Simulation summary

When tetragonal Ni3Cu (space group I4/mmm) (uniaxial strain ∥ [110]: -1.5%) is calculated with SevenNet-l3i5 (machine-learned potential), the strain energy is 1.719 meV atom⁻¹ and the uniaxial normal stress (compression negative) is -3.404 GPa.
When Ta3Mo5 (space group Pmmm) is calculated with MS2, the calculated Eg is 0.0 eV.
We ran LDA (VWN) on K3Cl2Br (space group P-3m1) and found that its orientationally averaged effective hole mass (harmonic average) is 1.326 m_e.
When tetragonal ZnInAl (space group P4mm) is calculated with revTPSS, the N(E) within ~0.2 eV of EF is 0.357 states/eV per atom and the average Fermi velocity is 9.754 10⁵ m/s.